Computed values

PbO2 [No. 58]; r2SCAN meta-GGA; formation energy -0.95 eV per atom [measured: PbO2 (P42/mnm): formation enthalpy -66.3 kcal/mol, or -0.958 eV/atom (298 K)]